Calculated properties

| Crystal | System | Theory | Remark | Total EI cross section (100 eV) [Å²] | Total EI cross section (200 eV) [Å²] | Total EI cross section (500 eV) [Å²] | Total EI cross section (1000 eV) [Å²] |
|---|---|---|---|---|---|---|---|
| gaseous FeH2 | name: iron dihydride | binary-encounter-Bethe (BEB) theory on G0W0 levels//ωB97X-D3(BJ) | not checked against measurements | 4.76 | 3.98 | 2.55 | 1.62 |
| gaseous Si2H5Cl | name: chlorodisilane | binary-encounter-Bethe (BEB) theory on G0W0 levels//ωB97X-D3(BJ) | not checked against measurements | 11.3 | 8.36 | 4.65 | 2.75 |
| gaseous SiH2ClBr | name: bromochlorosilane | binary-encounter-Bethe (BEB) theory on G0W0 levels//ωB97X-D3(BJ) | not checked against measurements | 10.6 | 7.97 | 4.46 | 2.65 |
| gaseous Ga(O)H | name: hydridooxogallium | binary-encounter-Bethe (BEB) theory on G0W0 levels//ωB97X-D3(BJ) | not checked against measurements | 5.51 | 4.71 | 3.07 | 1.98 |